CaZnTaN₃ (Cc) | r2SCAN, on the structure from HSE06 | electronic permittivity in r2SCAN: 5.59